* ordered Ba0.8Sr0.2Au (space group P4/mmm): HSE06 density of states within about 0.4 eV of the Fermi energy 0.648 states/eV per atom
* BiIn4Sb3S8 (space group R-3m): r2SCAN density of states within about 0.4 eV of the Fermi energy 0.159 states/eV per atom
* Au-Ag-In compound AuAg2In (space group I4/mmm), neutral vacant Ag site, vs. pure elements, 36 atoms/cell: r2SCAN defect formation energy 0.4 eV
* Al2Ga4N3P3 (space group R3), substitutional C impurity at the N site, 1 in every 6 substituted: PBEsol energy of substitution 1.8 eV
* HgZn4S4Se (space group Imm2), (100) surface, 7.8 Å film: PBEsol calculated lowest direct bandgap 1.506 eV
* Ni2Pd2VHf2As4 (space group Pm): PBEsol density of states within about 0.4 eV of the Fermi energy 0.458 states/eV per atom, spin polarization near the Fermi level 21.77 %, largest atomic spin magnetic moment 0.908 μB
* Rh-Pd-Cu compound RhPd2Cu9 (space group P4/mmm): r2SCAN lattice constant a 3.661 Å, c-axis lattice parameter 11.03 Å
* Pd-Ag-Sn compound Pd4AgSn (space group C2/m), (100) surface plane, 12.6 Å thick film: HSE06 work function φ 4.4 eV
* Sc-Ga-Sn compound Sc2GaSn3 (space group I4_1/amd), (001) surface plane, 22.6 Å thick film: HISS calculated bandgap 0.0 eV
* Au-Ag compound Au3Ag8, thin (100)-oriented layer, thickness ≈ 9 Å, indexed as {510} in the underlying cubic cell: PBEsol work function φ 4.4 eV
* Sc5InGaN7 (scandium indium gallium nitride) (space group R3m), substitutional Ti impurity at the Sc site (site 3 of 5), Ti doping level: 20%: r²SCAN0 calculated widest gap in the density of states around E_F 0.720 eV, calculated E_gap (HOMO-LUMO) 0.000 eV
* Au-In-Sn compound AuInSn (space group F-43m): HSEsol+SOC calculated bandgap 0.0 eV